DFT results

Formula & Symmetry & Method & Result \\
\hline
CoNi$_{6}$Rh$_{2}$ & C2/m & r²SCAN & field gradient Vzz (Co) 2.26 ×10²¹ V/m²; field gradient's asymmetry (Co) 0.43; quadrupole coupling size (Co) 23.0 MHz; highest NQR line (Co) 4.83 MHz; field gradient Vzz (Rh) -1.06 ×10²¹ V/m²; field gradient's asymmetry (Rh) 0.74 \\
Y6FeSn2 & P-62m & r²SCAN & field gradient Vzz (Fe) -0.45 ×10²¹ V/m²; field gradient's asymmetry (Fe) 0.00; field gradient Vzz (Sn) 2.24 ×10²¹ V/m²; field gradient's asymmetry (Sn) 0.00 \\
FeBrO2 & P2/c & r2SCAN+U & field gradient Vzz (O) 7.03 ×10²¹ V/m²; field gradient's asymmetry (O) 0.19; quadrupole coupling size (O) 4.35 MHz; highest NQR line (O) 1.30 MHz \\
SrYBO$_{4}$ & P2$_{1}$/m & r²SCAN & field gradient Vzz (Sr) 4.39 ×10²¹ V/m²; field gradient's asymmetry (Sr) 0.76; quadrupole coupling size (Sr) 32.4 MHz; highest NQR line (Sr) 5.13 MHz; field gradient Vzz (Y) 7.87 ×10²¹ V/m²; field gradient's asymmetry (Y) 0.88 \\